Simulation summary

[RPBE] Ru occupying Mo sites at the coincidence-lattice interface of tetragonal MoSi2(110) against Ti-terminated TiN(111), one impurity atom per 0.71 nm², near-coincidence match of 4:9 surface cells, in-plane rotation 0.1°, misfit accommodated by straining TiN 0.9% and 0.6% (remark: the same calculation in r2SCAN missed its lab check; an idealized interface, with no sites tried inside the TiN; the conductor would break within itself first): Rice-Wang change in work of separation per solute atom, solute on the TiN fracture surface (negative if embrittling) = 1.87 eV
[HSE] rutile SnO2 [P42/mnm], Rh on Sn's site, charge 0, spin 1/2, about D2h symmetry, nucleus: Rh with 6 O at 1.97 to 2.01 Å, part of the defect and with the most spin (remark: transition-metal guests' couplings missed their lab check; the orbital term is left out, and may be large): ¹⁰³Rh principal hyperfine coupling of smallest magnitude = 16.6 MHz, ¹⁰³Rh principal hyperfine coupling of intermediate magnitude = 18.2 MHz, principal component of the ¹⁰³Rh A tensor largest in absolute value = 88.1 MHz, core-polarization part of the isotropic ¹⁰³Rh hyperfine coupling = 14.8 MHz